First-principles data

## B2 Fe1 In1 O6 (space group R-3), Zn substituting for In (ZnIn), site fraction 1/4
r2SCAN+rVV10 results
remark: not the ground state
total magnetization of the cell: 19 μB
largest on-site spin moment: 4.103 μB

## CaIrO3-type NaNiF3, neutral F vacancy (VF) (site 2 of 2), 30-atom host supercell
DFT-PBEsol results
remark: not the ground state; doubtful: the cell isn't fully relaxed
total magnetization of the cell: 11 μB
largest on-site spin moment: 1.634 μB

## ordered AlAs0.875Sb0.125 (space group Cm), Pb substituting for Al (PbAl) (site 5 of 8), site fraction 1/16
DFT-PBEsol results
remark: doubtful: it relaxed to a cell whose proportions differ from the given one's by over 8%
total magnetization of the cell: 0.316 μB
largest on-site spin moment: 0.034 μB

## Bi2 La1 O6 Sc1 (space group R3), P substituting for O (PO) (site 2 of 2), site fraction 1/24
r2SCAN+D3(BJ) results
total magnetization of the cell: 1 μB
largest on-site spin moment: 0.380 μB

## Ni1 Pd1 Sr6 (space group P-31c), neutral antisite Ni on the Pd sublattice (NiPd), 32-atom host supercell
rMS-RPBEl results
remark: doubtful
total magnetization of the cell: 0.445 μB
largest on-site spin moment: 0.009 μB

## Mg4 S7 Se1 Zn4 (space group P3m1), neutral Zn vacancy (VZn) (site 2 of 4), 48-atom host supercell
DFT-r2SCAN results
total magnetization of the cell: 1.999 μB
largest on-site spin moment: 0.345 μB

## As1 Ga4 P1 Sb2 (space group Pmm2), neutral antisite Ga on the P sublattice (GaP), 32-atom host supercell
r2SCAN+D3(BJ) results
remark: doubtful
total magnetization of the cell: 0.296 μB
largest on-site spin moment: 0.040 μB

## MgAl10O16 (space group R3m), neutral Mg-on-Al antisite (site 3 of 6), 27-atom cell
DFT-PBEsol results
total magnetization of the cell: 1 μB
largest on-site spin moment: 0.108 μB